* La2ZnTi3O10 [I-4m2]: G₀W₀@r²SCAN (remark: or more) G₀W₀ conduction-band effective mass in the heavy-mass direction 50 m0
* InScTe₃ [Cmc2₁, no. 36], start: r²SCAN, carriers: electrons: G₀W₀@r²SCAN (remark: or more) G₀W₀ conduction-band effective mass in the heavy-mass direction 50 m0
* Rb₃TeSe₂ [P-62m, no. 189]: G₀W₀@r²SCAN (remark: or more) G₀W₀ conduction-band effective mass in the heavy-mass direction 50 m0